DFT results

bare TiN(100), reaction [C4H7O]* + HfCl4 → Cl* + [C4H7O]HfCl3* at a full inhibitor layer of butanal (bound by butanal → C4H7O* + ½ H2; 5.6 per nm²), 1.78 nm² cell by optB88-vdW//r2SCAN+rVV10 (remark: not checked against measurements; from a constrained structure, not a true saddle) → transition-state energy (relative to the separated reactants) 0.72 eV, activation barrier (from the adsorbed state) 1.30 eV